Hf2CGe (R3m); vdW-DF3-opt1; volume: 15.6 Å³/atom
HfZnO3 (R3c); HSE06+BSE; refractive index at 589 nm with excitons: 2.169
Y4GaInN6 (Cm); DFT-PBEsol; calculated band gap: 1.07 eV
ordered Fe3Sn0.5Si0.5 (P4/mmm); PET-OMat-S (machine-learned potential) (remark: without LO-TO splitting); highest zone-center phonon: 324 cm-1